Computed values

Y2C/3C-SiC(110) interface by DFT (r2SCAN) -> areal energy density of the interface 1.19 J/m²
Zr2Ga/BeTe(110) interface by r2SCAN with HSE06 band edges (remark: this method failed its lab check) -> Schottky barrier height for electrons 1.17 eV, Schottky barrier height for holes 1.24 eV
Cu(110) [Fm-3m]/Ta2Se3(10-1) [P21/m] by r2SCAN+rVV10 -> work of interfacial separation 1.21 J/m², shortest interatomic distance across the interface 2.40 Å, work function difference (film minus the substrate) -0.13 eV
crystalline Ti3Au on amorphous ZrO2 with 4.5 O/nm² between them by DFT (r2SCAN) (remark: a learned potential made the glass) -> work function of the separated electrode 4.102 eV, work of separation W_sep without relaxation 3.789 J/m²
P63/mmc Ti2AlN(10-10) on P63mc GaN(10-10) by r2SCAN+rVV10 -> shortest interatomic distance across the interface 1.89 Å, interface dipole potential -0.33 eV
Pt5Ga3/SiGe(100) interface by r2SCAN with HSE06 band edges (remark: this method failed its lab check) -> Schottky barrier height for electrons 0.83 eV, Schottky barrier height for holes 0.20 eV
HfRu(110) [Pm-3m]/GaAs(110) [F-43m] by r2SCAN+rVV10 -> shortest interatomic distance across the interface 2.48 Å, interface dipole potential 0.06 eV
GeSe(100) [Pnma]/SrAl4O7(100) [C2/c] by r2SCAN+rVV10 -> work of interfacial separation 0.53 J/m², shortest interatomic distance across the interface 1.86 Å, interface dipole potential 1.87 eV
TaAs2(20-1) [C2/m] on a Sr2ZnN2(110) [I4/mmm] substrate by r2SCAN+rVV10 with HSE06 band edges (remark: this method failed a lab check: a barrier's change between two metals on one substrate) -> Schottky barrier height for electrons -0.03 eV, Schottky barrier height for holes 1.65 eV
P6422 TaSi2(0001) on I-42m Cu2ZnGeSe4(001) by r2SCAN+rVV10 -> shortest interatomic distance across the interface 2.29 Å, interface dipole potential -0.58 eV
LaBi(100) [Fm-3m]/CdP2(100) [Pna21] by r2SCAN+rVV10 -> shortest interatomic distance across the interface 2.93 Å, interface dipole potential -0.27 eV
interface of SrTiO3 with KTaO3 on Sr0.5Pb0.5TiO3(001) by a dielectric-dependent hybrid + SOC (remark: this method failed a lab check: barrier for electrons) -> ΔEc (second layer relative to the first layer) -0.086 eV
Hf2Ga3/InGaP2(110) interface by DFT (r2SCAN) -> areal energy density of the interface 0.37 J/m²
crystalline Ta3AlN4 on amorphous ZrO2 with 4.5 O/nm² between them by DFT (r2SCAN) (remark: a learned potential made the glass; this method failed its lab check) -> effective work function (EWF) 4.190 eV
monolayer PtSTe stacked on monolayer W0.25Mo0.75S2 by r2SCAN+rVV10 with HSE06 band edges -> ΔEc (top layer relative to the bottom layer) 0.257 eV
2L-CdInGaS4 by r2SCAN+rVV10 -> kn 45.2 GPa/nm, shear-mode force constant per unit area 8.8 GPa/nm, vdW gap between facing atomic planes 3.050 Å